r²SCAN+rVV10 run on hydroxylated m-ZrO2(-111) with 4.5 bridging OH/nm², MoCl5 adsorbed on a full inhibitor layer of trimethoxy(propyl)silane (bound by Si(nPr)(OMe)3 + H* → SiC5H13O2* + CH4O; 2.3 per nm²), less one molecule per cell,, A = 1.33 nm² per cell finished: shortest distance from the molecule's Cl to the surface's Zr = 2.82 Å, shortest distance from the molecule's Mo to the surface's O = 2.18 Å, height of the precursor's Mo above the undisturbed layer's top heavy atom = -2.7 Å, net Bader charge of the adsorbed molecule = -0.16 e